When the reaction MoCl5 → MoCl4* + Cl* at a full inhibitor layer of p-toluidine (bound by toluidine → C7H8N* + ½ H2; 2.0 per nm²), less one molecule per cell, on clean Mo(110) surface (in-plane cell area 1.54 nm²) is calculated with rev-vdW-DF2//r²SCAN+rVV10 (remark: not checked against measurements; other bonds change too), the reaction energy (from the separated reactants to the adsorbed products) is -7.21 eV.
When the reaction Ru(tmm)(CO)3 → Ru(tmm)(CO)2* + CO* (Ru(tmm)(CO)3 = tricarbonyl(trimethylenemethane)ruthenium) at a full inhibitor layer of thiophene (bound by thiophene → C4H4S*; 2.5 per nm²), less one molecule per cell, on clean Ru(0001) surface (in-plane cell area 1.57 nm²) is calculated with r²SCAN+rVV10 (remark: not checked against measurements; the inhibitors move aside, over an unknown barrier), the reaction energy (from the separated reactants to the adsorbed products) is -2.37 eV.
When the reaction O-H* + Hf(NMe2)4 → O-Hf(NMe2)3* + HNMe2 (Hf(NMe2)4 = tetrakis(dimethylamido)hafnium) at a full inhibitor layer of butylphosphonic acid (bound by BuPO3H2 + OH* → PC4H10O3* + H2O; 0.7 per nm²) on amorphous SiO2 with a methylated surface, used as a model of SiOCH, having 2.8 Si-CH3 and 1.4 OH per square nanometer (in-plane cell area 1.45 nm²) is calculated with r²SCAN+rVV10 (remark: not checked against measurements; one patch of a glass that a learned potential made; the slab may have a lower form), the reaction energy (from the separated reactants to the adsorbed products) is -1.70 eV and the reaction energy (from the separated reactants to the separated products) is -0.92 eV.